| Compound | Space group | System | Method | Remark | Result |
|---|---|---|---|---|---|
| a bilayer of α-In2Se3-type Ga2S3 (fourfold side down) on α-In2Se3-type Ga2S3 (fourfold side up) sliding from AcBbA BaAcB to AcBbA CbBaC stacking | - | sites lettered from the bottom, anions in capitals | LDA | not checked against measurements | unit-cell parameter frozen at the single-layer value 3.554 Å; peak interlayer shear stress (out of AcBbA CbBaC stacking) 325 MPa |
| hydroxylated (-111) surface of monoclinic ZrO2 with 4.5 bridging OH groups per nm² | - | N atom (in C6H4N3; bonded to 2 N, and to Zr of the surface) of reacted benzotriazole (split into C6H4N3 (on Zr) and H (on O)), coverage 0.75 × 10¹⁴ cm⁻² | r²SCAN ΔSCF on r²SCAN+rVV10 geometries | not checked against measurements; other products may be lower | core-level N 1s binding-energy shift (relative to N bonded to 2 N in gaseous benzotriazole) -1.14 eV; initial-state part of the N 1s shift (relative to N bonded to 2 N in gaseous benzotriazole) 0.42 eV; final-state (screening) part of the N 1s shift (relative to N bonded to 2 N in gaseous benzotriazole) -1.56 eV |
| bare Mo(110) surface | - | N atom (bonded to N, and to 3 Mo of the surface; one of 2 alike) of intact adsorbed N2, coverage 0.89 × 10¹⁴ cm⁻² | PBEsol ΔSCF on r²SCAN+rVV10 geometries | not checked against measurements | N 1s binding energy shift relative to N bonded to N in gas-phase N2, after adding the work function of the adsorbate-free surface -6.52 eV |
| wurtzite zinc monoxide | P63mc, No. 186 | - | HSE06 (partly with r²SCAN force constants) + 3- and 4-phonon and isotope scattering | not checked against measurements | average phonon scattering rate at 1.5 THz and 300 K 11 ns⁻¹; average phonon scattering rate at 2 THz and 300 K 18 ns⁻¹; average phonon scattering rate at 3 THz and 300 K 66 ns⁻¹; average phonon scattering rate at 4 THz and 300 K 130 ns⁻¹ |
| gas-phase dissociation AcOMe → CH3CO + OCH3 | - | parent molecule: methyl acetate | ωB97M-V//ωB97X-D3(BJ) | not checked against measurements | bond strength (BDE, 0 K) 4.21 eV |
| orthorhombic Sb2Se3 | Pnma | Si on Sb's site, on the 4c site with 5 Se neighbours at a mean 2.84 Å, with the pure elements as reservoirs | HSE06 | not checked against measurements | ΔE_f(q = -1) with the Fermi energy at the VBM 1.55 eV |
| NH2-covered Ir(211) | - | periodic surface cell of 1.09 square nanometres | rev-vdW-DF2 | the surface itself rearranges; at best metastable in rev-vdW-DF2 | work function at a coverage of 17.4 per nm² 3.36 eV; q_Bader per adsorbate (average, 17.4 nm⁻²) -0.31 e |
| H-covered Ge(001)-2×1, with its top layer of Si | - | band of the bend of H bonded to two Si (the lower in wavenumber of 2 such; one mode per cell) at the reacting site after the step H* + H* → H2(g) (with both atoms from the first of two neighbouring top atoms that aren't dimerised (SiH-H and SiH-H); each site atom also has an outer H), slab model with a cell area of 2.6 nm² | PBEsol | not checked against measurements; the product may have lower forms; rough, from few k-points | infrared band strength per cell, summed over the two in-plane axes 75 km/mol |
| gas-phase reaction MnCp(CO)2(N2) → MnCp(CO)2 + N2 | - | - | a collision-limit estimate on ωB97M(2)//PBE0-D3(BJ) | not checked against measurements; far from the other functionals; a ground state's spin is unsure | upper bound on log10(k∞/s⁻¹) at 200 °C -1.8; upper bound on log10(k∞/s⁻¹) at 300 °C 1.8; upper bound on log10(k∞/s⁻¹) at 400 °C 4.3 |
| gas-phase reaction Zn(N(CH3)2)(C2H5) → ZnH(N(CH3)2) + C2H4 | - | - | rev-vdW-DF2//PBE0-D3(BJ) | not checked against measurements | reaction enthalpy at 298 K 96.4 kJ/mol |
| gas-phase reaction CH3N(CH3)CHO → CH3N(CH3)CO + H | - | - | CCSD(T)//PBE0-D3(BJ) | not checked against measurements | reaction enthalpy at 298 K 394.2 kJ/mol |
| wurtzite AlN with Mg replacing Al at the 180° domain wall on (21-30) | - | IDB* kinked at intervals of 2½ cells, wall step carried by those kinks, +4% equibiaxial strain normal to P, charge -1, areal defect density on the wall of 1 per 83 Å² | r²SCAN on r²SCAN+rVV10 geometries | not checked against measurements; uncorrected for its images' field, which can attract the wall | defect–domain-wall binding energy (positive = attractive) 0.119 eV; defect energy offset between the two domains, magnitude 0.000 eV |
| gas-phase reaction of Sc(SH) with a free electron to produce Sc and the SH⁻ anion | - | - | PBE0-D3(BJ)//ωB97X-D3(BJ) | not checked against measurements; a ground state's spin is unsure | thermodynamic threshold (T = 0 K) 1.16 eV |
| orthorhombic Ni2Si (dinickel silicide) | Pnma, No. 62 | Si_Ni-V_Ni pair | RPBE | the same calculation in r2SCAN missed its lab check on diffusion in compounds | migration energy along a 1.25 eV; activation energy for diffusion along a (formation + migration), stoichiometric crystal at 300 °C 4.05 eV; a-direction migration barrier E_m (reference: lowest metastable intermediate on the path) 1.12 eV; migration barrier along b 1.11 eV; b-axis diffusion activation energy, E_f + E_m, stoichiometric crystal at 300 °C 3.91 eV; E_m (∥ b) from the lowest metastable minimum on the path 0.79 eV |
| gaseous SnHCl2 | - | name: dichlorohydridotin | ωB97M-V//ωB97X-D3(BJ) | - | Sn 5p weight in the excess-electron MO of the relaxed anion 38 %; Sn 5s weight in the excess-electron MO of the relaxed anion 24 %; Cl 3p weight in the excess-electron MO of the relaxed anion 21 %; H 1s weight in the excess-electron MO of the relaxed anion 15 %; RMS radius of the excess-electron orbital in the relaxed anion 2.0 Å |
| RuCpEt(CO)2 adsorbed on bare W(110) | - | associative (non-dissociative) adsorption at 0.88 nm⁻² | r²SCAN+rVV10 | this method missed its lab check | adsorption energy (negative if bound) -4.51 eV |
| a free-standing (-111) film of 6 cation layers cut from monoclinic (P21/c) HfO2 | - | bare, doped with 2 La for Hf and 1 O vacancy per 44 Å² cell, dopants in the second cation layer | one-shot HSE06 on r²SCAN+rVV10 orbitals and geometries | the same calculation in r2SCAN+rVV10 missed its lab check | E_seg vs. slab center (negative favors segregation) -0.250 eV per La |
| B-Nb2O5 | C2/c | Ga on Nb's site | DD-RSH-CAM | - | (0/-) thermodynamic transition level above the valence band edge 1.53 eV; (0/-) thermodynamic transition level below the conduction band edge 3.44 eV; (-/2-) thermodynamic transition level above the valence band edge 2.20 eV; (-/2-) thermodynamic transition level below the conduction band edge 2.76 eV |
| single HfSe2 sheet on a polar monolayer Ga2Se3 substrate of the α-In2Se3 structure type | - | commensurate 1×1/1×1 heterobilayer, strain applied to the polar layer, whose dipole points at HfSe2 on its 4-fold coordinated face | r²SCAN+rVV10 | not checked against measurements; rough, as the gap is nearly or fully closed | valence-band offset ΔE_v (HfSe2 minus polar layer) -0.862 eV; E_v of HfSe2 (vacuum level below the polar layer set to zero) -7.171 eV; ΔE_C (HfSe2 − polar layer) -1.387 eV; conduction-band minimum (CBM) energy of HfSe2, with the vacuum level below the polar layer set to zero -6.243 eV |
| 2-atom nickel cluster adsorbed on θ-TaN(0001) whose next N sites are all filled by NH | - | unreacted with the surface | PBEsol | the same calculation in r2SCAN+rVV10 missed its lab check; rests on an intact structure that is metastable against reacting with the surface; an idealized termination | energy of the heaped or upright form less the flat-lying form -0.01 eV |
| otherwise clean Si(001)-2×1 with rebonded SB steps | - | reaction H* + H* → H2(g) (recombinative desorption) at the two atoms of the upper terrace's last dimer (Ge-H and Ge-H), 4.73 nm² cell | r²SCAN+rVV10 | this method missed its lab check on barriers; the steps were kept buckled, though a level form with spins is lower in some methods | activation energy 1.91 eV |
| gaseous InMe2(NiPr2) | - | name: (diisopropylamido)dimethylindium | B2GP-PLYP-D3(BJ)//ωB97X-D3(BJ) | not checked against measurements | vertical ionization energy 7.23 eV; adiabatic ionization potential 6.61 eV; adiabatic electron affinity (EA_a) 0.25 eV; vertical electron detachment energy of the anion 0.97 eV |
| TiN(001)–amorphous HfO2–TiN(001) junction with O added at an areal density of 5.2 nm⁻² | - | Ti atom (bonded to 1 C at 1.99 Å and 5 N at 2.09 to 2.32 Å; bonded to the added C; 2.0 Å into the electrode from the electrode's outer plane) at interstitial C (in the electrode's outer plane) in a stack | LAK ΔSCF on r²SCAN geometries | atoms' shifts narrowly missed their lab check; one small model of the interface; the stack has a lower, rebuilt form; includes a wider rearrangement of the stack; atoms move off their sites | defect-induced shift in the Ti 2p binding energy of the same atom -0.15 eV |
| antiparallel bilayer ZrSe2 sliding from AbC AcB to AbC BaC stacking | - | vertical pressure P_z = 8 GPa, site labels in bottom-up order, uppercase anions | optB86b-vdW | not checked against measurements; sensitive to the choice of valence shells | potential energy barrier for sliding one layer over the other 59.45 meV per unit cell; energy barrier per unit area for interlayer sliding 4.848 meV Å⁻²; maximum lateral force per unit area during interlayer sliding 1114 MPa |